Simulation summary

Within transition-state theory on r2SCAN+rVV10, the reaction N-H* + Ru(EtCp)(NC4H4) → N-Ru(EtCp)* + pyrrole (Ru(EtCp)(NC4H4) = (ethylcyclopentadienyl)(pyrrolyl)ruthenium) at a full inhibitor layer of acetic acid (bound by AcOH + NH2* → C2H3O2* + NH3; 4.3 per nm²), less one molecule per cell, on NH2/NH-terminated amorphous Si3N4 (4.3 NH2/nm², 4.3 NH/nm²) (1.16 nm² slab cell, gas phase at 10 Pa) (remark: not checked against measurements; its edge-sharing tetrahedra may be unusually reactive; one patch of a glass that a learned potential made; the slab has a lower form; with estimated vibrations) is found to have an Arrhenius activation energy of the reaction from the adsorbed state at 250 °C of 1.99 eV, a log10 of the frequency factor for reaction of the adsorbed molecule in s⁻¹ at 250 °C of 12.2, a log10 of the first-order rate constant for reaction of the adsorbed species, in s⁻¹, at 250 °C of -7.0, a common logarithm of the rate coefficient for the reverse process (per second) at 250 °C of 12.9, an E_a for desorption of the gaseous product (Arrhenius, 250 °C) of 1.01 eV and a log10(A_des / s⁻¹) for the gaseous product at 250 °C of 18.7.
Within transition-state theory on HSE06-D3(BJ)//r2SCAN+rVV10, the reaction O-H* + HfCl4 → O-HfCl3* + HCl at a full inhibitor layer of bis(dimethylamino)dimethylsilane (bound by SiMe2(NMe2)2 + H* → SiC4H12N* + C2H7N; 2.3 per nm²) on hydroxylated monoclinic ZrO2(-111), with 4.5 bridging OH per nm² (1.33 nm² cell, gas at 10 Pa) (remark: not checked against measurements; a higher saddle may lie on the way; from a constrained structure, not a true saddle; the reference layer relaxed to a lower form; the true top may be higher; with estimated vibrations) is found to have an Arrhenius activation energy of the reaction from the adsorbed state at 250 °C of 2.59 eV, a log10 of the first-order rate constant for reaction of the adsorbed species, in s⁻¹, at 250 °C of -12.7 and a log10 of the reaction probability at 250 °C of -25.6.
The reaction O-H* + BuCHCH2 → O-(BuCHCH2·H)* (BuCHCH2 = 1-hexene) on amorphous HfO2 with 6.7 OH per nm² (1.19 nm² cell, gas at 10 Pa) was studied in transition-state theory on rev-vdW-DF2//r2SCAN+rVV10 (remark: this method missed its lab check on sticking probabilities; one patch of a glass that a learned potential made), where its Arrhenius activation energy of the reaction from the adsorbed state at 250 °C equals 1.46 eV, its log10 of the first-order rate constant for reaction of the adsorbed species, in s⁻¹, at 250 °C equals -3.9 and its log10 of the site-normalized forward reaction rate in s⁻¹ at 250 °C, treating the reaction as irreversible equals -10.5.
Within transition-state theory on ωB97M-V//r2SCAN+rVV10, the reaction O-H* + MoCp2H2 → O-MoH(C5H5)2* + H2 (MoCp2H2 = bis(cyclopentadienyl)dihydridomolybdenum) on methylated amorphous SiO2 (a model of SiOCH), with 2.8 Si-CH3 and 1.4 OH per nm² (1.45 nm² cell, gas at 10 Pa) (remark: r2SCAN+rVV10 missed its lab check on sticking probabilities; one patch of a glass that a learned potential made; the slab may have a lower form; with estimated vibrations) is found to have an Arrhenius activation energy of the reaction from the adsorbed state at 250 °C of 1.96 eV, a log10 of the first-order rate constant for reaction of the adsorbed species, in s⁻¹, at 250 °C of -6.5, a common logarithm of the rate coefficient for the reverse process (per second) at 250 °C of -4.0 and a log10 of the reaction probability at 250 °C of -15.7.
The reaction HfCp(OMe)3 → C8H13HfO3* + H* (by C-H scission; HfCp(OMe)3 = (cyclopentadienyl)trimethoxohafnium) at a full inhibitor layer of bis(dimethylamino)dimethylsilane (bound by SiMe2(NMe2)2 → SiC6H17N2* + ½ H2; 1.9 per nm²) on bare Ru(0001) (1.57 nm² cell, gas at 10 Pa) was studied in transition-state theory on optB88-vdW//r2SCAN+rVV10 (remark: not checked against measurements; an unconfirmed saddle; with estimated vibrations), where its Arrhenius activation energy of the reaction from the adsorbed state at 250 °C equals 0.97 eV, its log10 of the first-order rate constant for reaction of the adsorbed species, in s⁻¹, at 250 °C equals -1.0, its common logarithm of the rate coefficient for the reverse process (per second) at 250 °C equals 8.3 and its log10 of the reaction probability at 250 °C equals -11.7.
The reaction C5H4N* + H2 → pyridine + H* at a full inhibitor layer of pyridine (bound by pyridine → C5H4N* + ½ H2; 4.5 per nm²) on TiN(100) (clean surface) (1.78 nm² slab cell, gas phase at 10 Pa) was studied in transition-state theory on optB88-vdW//r2SCAN+rVV10 (remark: r2SCAN+rVV10 missed its lab check on layers' densities and losses), where its Arrhenius activation energy of the reaction from the adsorbed state at 250 °C equals 0.59 eV, its log10 of the first-order rate constant for reaction of the adsorbed species, in s⁻¹, at 250 °C equals 6.5, its common logarithm of the rate coefficient for the reverse process (per second) at 250 °C equals 4.8, its E_a for desorption of the gaseous product (Arrhenius, 250 °C) equals 1.18 eV, its log10 of the rate coefficient for desorption of the gaseous product in s⁻¹ at 250 °C equals 6.2 and its log10 of the reaction probability at 250 °C equals -7.9.
The reaction Hf(NMe2)4 → C8H23HfN4* + H* (by C-H scission; Hf(NMe2)4 = tetrakis(dimethylamido)hafnium) at a full inhibitor layer of pyridine (bound by pyridine → C5H4N* + ½ H2; 4.6 per nm²) on Mo(110) (clean surface) (1.54 nm² slab cell, gas phase at 10 Pa) was studied in transition-state theory on r2SCAN+rVV10 (remark: not checked against measurements; with estimated vibrations), where its Arrhenius activation energy of the reaction from the adsorbed state at 250 °C equals 1.94 eV, its log10 of the frequency factor for reaction of the adsorbed molecule in s⁻¹ at 250 °C equals 9.1, its log10 of the first-order rate constant for reaction of the adsorbed species, in s⁻¹, at 250 °C equals -9.6 and its log10 of the reaction probability at 250 °C equals -23.0.
The reaction MoO2Cl2 → MoOCl2* + O* at a full inhibitor layer of butanethiol (bound by BuSH → C4H9S* + ½ H2; 6.1 per nm²) on bare Co(0001) (1.47 nm² cell, gas at 10 Pa) was studied in transition-state theory on rev-vdW-DF2//r2SCAN+rVV10 (remark: not checked against measurements; from a constrained structure, not a true saddle; the inhibitors move aside, over an unknown barrier; the top may be a constrained point on the way into the layer; with estimated vibrations), where its Arrhenius activation energy of the reaction from the adsorbed state at 400 °C equals 2.81 eV, its log10 of the first-order rate constant for reaction of the adsorbed species, in s⁻¹, at 400 °C equals -8.2, its common logarithm of the rate coefficient for the reverse process (per second) at 400 °C equals 3.7 and its log10 of the site-normalized forward reaction rate in s⁻¹ at 400 °C, treating the reaction as irreversible equals -18.2.
The reaction AlMe3 → C3H8Al* + H* (by C-H scission; AlMe3 = trimethylaluminium) on bare W(110) (1.13 nm² cell, gas at 10 Pa) was studied in transition-state theory on rev-vdW-DF2//r2SCAN+rVV10 (remark: this method missed its lab check on sticking probabilities; a lower path may exist; with estimated vibrations), where its Arrhenius activation energy of the reaction from the adsorbed state at 250 °C equals 0.40 eV, its log10 of the first-order rate constant for reaction of the adsorbed species, in s⁻¹, at 250 °C equals 9.8, its common logarithm of the rate coefficient for the reverse process (per second) at 250 °C equals 3.9 and its log10 of the reaction probability at 250 °C equals 0.0.
Within transition-state theory on optB88-vdW//r2SCAN+rVV10, the reaction RuO4 → RuO3* + O* on Cu(111) (clean surface) (0.88 nm² slab cell, gas phase at 10 Pa) (remark: r2SCAN+rVV10 missed its lab check on sticking probabilities; a higher saddle may lie on the way) is found to have an Arrhenius activation energy of the reaction from the adsorbed state at 250 °C of 0.79 eV, a log10 of the first-order rate constant for reaction of the adsorbed species, in s⁻¹, at 250 °C of 5.4, a common logarithm of the rate coefficient for the reverse process (per second) at 250 °C of 8.8 and a log10 of the site-normalized forward reaction rate in s⁻¹ at 250 °C, treating the reaction as irreversible of 4.2.
The reaction Si-H* + BuSH → Si-SBu* + H2 (BuSH = butanethiol) on Si0.5Ge0.5(100)-(2×1) with the dangling bond of each dimer atom saturated by one H (1.22 nm² slab cell, gas phase at 10 Pa) was studied in transition-state theory on ωB97M-V//r2SCAN+rVV10 (remark: r2SCAN+rVV10 missed its lab check on sticking probabilities; one random arrangement of the alloy), where its Arrhenius activation energy of the reaction from the adsorbed state at 250 °C equals 1.88 eV, its log10 of the first-order rate constant for reaction of the adsorbed species, in s⁻¹, at 250 °C equals -6.3, its common logarithm of the rate coefficient for the reverse process (per second) at 250 °C equals -12.2 and its log10 of the reaction probability at 250 °C equals -19.2.
The reaction GeH4 → GeH3* + H* (opening one of the surface's Si-Si bonds) on Si(100)-(2×1), with one H on each dimer atom (1.18 nm² cell, gas at 10 Pa) was studied in transition-state theory on optB88-vdW//r2SCAN+rVV10 (remark: r2SCAN+rVV10 missed its lab check on sticking probabilities), where its Arrhenius activation energy of the reaction from the adsorbed state at 250 °C equals 2.17 eV, its log10 of the first-order rate constant for reaction of the adsorbed species, in s⁻¹, at 250 °C equals -8.4, its common logarithm of the rate coefficient for the reverse process (per second) at 250 °C equals -9.5 and its log10 of the reaction probability at 250 °C equals -21.0.